Calculated properties

When Ba2LuBiO6 [R-3, #148] is calculated with DFT-r2SCAN, the electron DOS effective mass is 0.37 m_e, the effective density of states in the conduction band at 300 K is 5.7e+18 cm^-3, the spacing of the two lowest CBs is 3.14 eV, the valence-band hole effective mass is 1.3 m_e, the hole DOS mass mdh is 5.1 m_e and the effective density of states in the valence band at 300 K is 2.9e+20 cm^-3.

We ran DFT-r2SCAN on K2BaAm2O7 [I4/mmm, #139] and found that its electron DOS effective mass is 24 m_e, its effective density of states in the conduction band at 300 K is 2.9e+21 cm^-3, its energy of the next same-spin conduction band above the lowest conduction band is 0.00 eV, its valence-band hole effective mass is 7.8 m_e, its hole DOS mass mdh is 10 m_e and its effective density of states in the valence band at 300 K is 8.2e+20 cm^-3.

When ZnVO3F [P21/m, #11] is calculated with DFT-r2SCAN, the electron DOS effective mass is 5.5 m_e, the effective density of states in the conduction band at 300 K is 3.2e+20 cm^-3, the spacing of the two lowest CBs is 0.05 eV, the valence-band hole effective mass is 3.4 m_e, the hole DOS mass mdh is 11 m_e and the effective density of states in the valence band at 300 K is 9.3e+20 cm^-3.

We ran DFT-r2SCAN on Sr2La2O5 [Cmce, #64] and found that its electron DOS effective mass is 1.7 m_e, its effective density of states in the conduction band at 300 K is 5.7e+19 cm^-3, its spacing of the two lowest CBs is 0.56 eV, its valence-band hole effective mass is 2.2 m_e, its hole DOS mass mdh is 4.5 m_e and its effective density of states in the valence band at 300 K is 2.4e+20 cm^-3.

When C12H16Cd5Cl2N28O2 [P-1, #2] is calculated with r2SCAN+rVV10, the electron DOS effective mass is 3.3 m_e, the effective density of states in the conduction band at 300 K is 1.5e+20 cm^-3, the spacing of the two lowest CBs is 0.30 eV, the hole DOS mass mdh is 23 m_e, the effective density of states in the valence band at 300 K is 2.8e+21 cm^-3 and the VB1–VB2 splitting is 0.00 eV.

When Cs3Cr2I9 [R-3c, #167] is calculated with r2SCAN+U+rVV10, the electron DOS effective mass is 9.0 m_e, the effective density of states in the conduction band at 300 K is 6.8e+20 cm^-3, the energy of the next same-spin conduction band above the lowest conduction band is 0.00 eV, the valence-band hole effective mass is 1.1 m_e, the hole DOS mass mdh is 1.0 m_e and the effective density of states in the valence band at 300 K is 2.6e+19 cm^-3.

We ran r2SCAN+U on langbeinite-type Cs2Ni2Mo3O12 and found that its electron DOS effective mass is 14 m_e, its effective density of states in the conduction band at 300 K is 1.3e+21 cm^-3, its energy of the next same-spin conduction band above the lowest conduction band is 0.00 eV, its valence-band hole effective mass is 48 m_e, its hole DOS mass mdh is 12 m_e and its effective density of states in the valence band at 300 K is 1.1e+21 cm^-3.

We ran r2SCAN+U on Li4MnIrO6 [C2, #5] and found that its electron DOS effective mass is 6.3 m_e, its effective density of states in the conduction band at 300 K is 3.9e+20 cm^-3, its energy of the next same-spin conduction band above the lowest conduction band is 0.93 eV, its valence-band hole effective mass is 3.4 m_e, its hole DOS mass mdh is 3.1 m_e and its effective density of states in the valence band at 300 K is 1.4e+20 cm^-3.

When Cs2CaZnAs2 [Ibam, #72] is calculated with r2SCAN+rVV10, the electron DOS effective mass is 0.55 m_e, the effective density of states in the conduction band at 300 K is 1e+19 cm^-3, the spacing of the two lowest CBs is 0.30 eV, the valence-band hole effective mass is 1.5 m_e, the hole DOS mass mdh is 4.6 m_e and the effective density of states in the valence band at 300 K is 2.5e+20 cm^-3.

We ran r2SCAN+U on Sr2CrTiO6 [C2/m, #12] and found that its electron DOS effective mass is 1.1 m_e, its effective density of states in the conduction band at 300 K is 2.8e+19 cm^-3, its energy of the next same-spin conduction band above the lowest conduction band is 1.26 eV, its valence-band hole effective mass is 2.8 m_e, its hole DOS mass mdh is 3.7 m_e and its effective density of states in the valence band at 300 K is 1.8e+20 cm^-3.

We ran DFT-r2SCAN on In2O(TeO3)2 [C2/c, #15] and found that its electron DOS effective mass is 2.0 m_e, its effective density of states in the conduction band at 300 K is 6.9e+19 cm^-3, its spacing of the two lowest CBs is 0.00 eV, its valence-band hole effective mass is 2.2 m_e, its hole DOS mass mdh is 2.1 m_e and its effective density of states in the valence band at 300 K is 7.9e+19 cm^-3.

When AmI2·2H2O [C2/c, #15] is calculated with DFT-r2SCAN, the electron DOS effective mass is 0.17 m_e, the effective density of states in the conduction band at 300 K is 1.8e+18 cm^-3, the energy of the next same-spin conduction band above the lowest conduction band is 0.68 eV, the separation between the spin-up and spin-down conduction band minima is 0.40 eV, the hole DOS mass mdh is 22 m_e and the effective density of states in the valence band at 300 K is 2.6e+21 cm^-3.